DFT results

Formula; Case; Theory; Remark; Br-Al distance in the product between the atoms that were meant to bond [Å]
α-AlF3(01-12) at its fivefold-coordinated site; ligand transfer F* + BBr3 → Br* + BFBr2, which hands Br to a top Al atom (originally bonded to 5 F), 1.92 nm² surface cell; r²SCAN+rVV10; the ligand ends on another atom; 4.07